Simulation summary

Formula; Symmetry; Case; Method; Remark; Result
the reaction CHOH* → CH* + OH* on Si/Ti-terminated C54-TiSi2(131) (axes a < b < c); -; -; harmonic transition-state theory on optB88-vdW//rev-vdW-DF2; the same calculation in rev-vdW-DF2 missed its lab check on barriers; "log10 k_f(200 °C) in s⁻¹ 11.7; log10 k_f(300 °C) in s⁻¹ 12.0; log10 k_f(400 °C) in s⁻¹ 12.2; log₁₀(k_−1/s⁻¹), reverse step, per site with θ = 1 for each reacting adsorbate, T = 300 °C -5.5"
amorphous Si2N2O with NH2 (1.7 nm⁻²), OH (3.4 nm⁻²) and NH (3.4 nm⁻²), after adsorption of HCl at 3.4 nm⁻²; -; lateral cell area of 1.18 nm²; r2SCAN+rVV10; "a rebuilt layer, which a real surface needn't reach; one patch of a glass that a learned potential made; the starting surface has a lower form"; mean Bader charge (added Cl held by hydrogen bonds alone) -0.74 e
otherwise H-covered Si(111); -; gain peak (mostly the Si-H stretch of SiH bonded to two Cl and Si) in the infrared difference spectrum (after less before, reacting groups only, field normal to the surface, 20 cm-1 line width) of the step SiHCl3(g) → SiHCl2* + Cl* (at two neighbouring top atoms (bare Si and bare Si)), 1.2 nm² cell; r2SCAN+rVV10; "not checked against measurements; the product may have lower forms"; increase in infrared intensity per cell (equivalent single line of the same height) 1.2 km/mol
GaN; -; defect pair of the N self-interstitial and As replacing N, spin magnetic moments of 0 and 1 μB in charge states +1 and 0, respectively, metastable in charge state +1; HSE06; the pair isn't bound at some charges; "donor level (+1/0) above E_v 1.49 eV; donor level (+1/0) below E_c 1.72 eV"
α-cristobalite SiO2(101) surface with 4.9 single silanol groups/nm²; -; "reaction B-O-H* + ZnEt2 → B-O-ZnEt* + C2H6 (next cycle's ligand exchange; following O-H* + BCl3 → O-BCl2* + HCl and then O-BCl2* + H2O → O-BCl(OH)* + HCl and then O-BCl(OH)* + H2O → O-B(OH)2* + HCl; the grafted B is bonded to one O of the surface), periodic cell with a 1.63 nm² cross section"; r2SCAN+rVV10; -; "saddle-point distance R(H···C) of the bond formed in the reaction 1.41 Å; saddle-point distance R(Zn···O) of the bond formed in the reaction 2.58 Å; TS bond length of the scissile O-H bond 1.26 Å; TS bond length of the scissile Zn-C bond 2.09 Å; lower bound on the imaginary frequency of the transition state 1109 1/cm"
single Co adatom on Mo-substituted Cu(111) (Mo in 1/4 of the top layer); -; -; RPBE; "the same calculation in r2SCAN+rVV10 missed its lab check on metal adatoms; functionals disagree on its spin; the added element's arrangement is assumed"; atomic adsorption energy with respect to the isolated atom (negative means binding) -3.090 eV
gallium zinc oxide (amorphous, 1 Ga per 5 Zn); -; "O atom (bonded to 4 Zn; 3.45 Å from the defect) at interstitial H (charge -1; as a hydroxyl; nearest metals Zn at 2.4 Å, Zn at 2.5 Å, Zn at 2.6 Å, Zn at 2.6 Å and Zn at 2.8 Å)"; LAK on r2SCAN geometries; "such values missed their lab check; a learned potential made the glass; it may ionize in a larger cell; metals trap two of the electrons, and in HSE06 such forms are almost never as stable as charge +1; includes a lasting rearrangement of the glass"; ¹⁷O quadrupole coupling constant (C_Q) -2.35 MHz
IrSi; Pnma; Bi migration by the vacancy mechanism, on Si's site, paired with a vacancy of Si, axes b < a < c; optB86b-vdW on r2SCAN geometries; not checked against measurements; E_b(solute–vacancy), with E_b > 0 for attraction 0.66 eV
amorphous In-Ga-Zn oxide (In:Ga:Zn = 2:1:3); -; "In atom (neighbours O at 2.12, 2.12, 2.15, 2.15, 2.20 and 2.30 Å; nearest metal Zn at 3.02 Å; 2.78 Å from the defect) at interstitial H (charge +1; as a hydroxyl; nearest metals In at 2.5 Å, Zn at 2.6 Å, In at 2.6 Å, Zn at 2.7 Å and Zn at 2.8 Å)"; r2SCAN ΔSCF; "not checked against measurements; a learned potential made the glass; without the cell's charged background, about 0.2 eV higher per unit of positive charge"; In 3d core-level shift (CLS) from the mean In binding energy in the pristine film 0.03 eV
near-interfacial O_i defect in an a-Al2O3/a-InGaZnO4 stack; -; 1.5 Å into the amorphous InGaZnO4 from interface 2, bonded to 1 In + 2 O at charge +2, bonded to 1 Al + 1 Ga + 1 In + 1 Zn at charge -2, Fermi level at the VBM of amorphous InGaZnO4, against O2 molecules; HISS; "one site in one model; includes a wider rearrangement of the stack; not converged with the cell's size; its depth differs with its charge; not checked against measurements"; ΔE_f, charge state -2 5.04 eV
c-BAs; -; defect pair of Be replacing B and As on the B site, ground-state configuration in each charge state; HSE06; not checked against measurements; "ΔV_rel (q = +1, E_F = E_V) 21.8 Å3; relaxation volume ΔV_rel of the +1 charge state, Fermi energy at the conduction band edge 20.7 Å3; lowest (most negative or least positive) strain derivative of the formation energy among defect orientations, (001) biaxial tension, charge state +1, Fermi level at the valence band maximum -307 meV/%; maximum dE_f/dε over defect orientations for biaxial tensile strain in the (001) plane, q = +1, E_F at the VBM -292 meV/%; minimum ∂E_form/∂ε over orientations, uniaxial tension along [110] with lateral relaxation, charge state +1, Fermi level at E_v -153 meV/%; strain coefficient of the formation energy (tension positive) for uniaxial loading along [110] with free lateral relaxation, most positive over orientations, charge +1, Fermi level at E_V -135 meV/%"
low-density a-SiO2 with one extra La atom; -; q = +1, mean over supercells; r2SCAN+rVV10 on r2SCAN geometries; "not checked against measurements; the glass is a bond-switching model; a lower path may be missing; charge or spin leaves the guest in some cells"; barrier to diffuse 10 Å from its lowest-energy site 2.90 eV